[LAK on r2SCAN geometries] GaAs (F-43m) at 6.25% Hf occupancy of the Ga site (1.4×10²¹ Hf atoms per cm³), neutral dopants on a regular lattice, r2SCAN cell of the dopant-free crystal, SOC off (remark: not checked against measurements): Hf-projected weight of the conduction-band edge = 0.4 %, CBM spin splitting (minority − majority) = 0.018 eV